Computed values

Sc3HfCd4 (P4/mmm)
functional: r2SCAN
density of states within about 0.2 eV of the Fermi level: 0.882 states/eV per atom
shear modulus (Hill average): 35.20 GPa
Young's modulus (Hill average): 92.23 GPa
elastic constant C11: 98.49 GPa
elastic constant C12: 72.16 GPa
elastic constant C13: 72.11 GPa

Ga2V6C (I4/mmm)
functional: BLYP
density of states within about 0.2 eV of the Fermi level: 0.863 states/eV per atom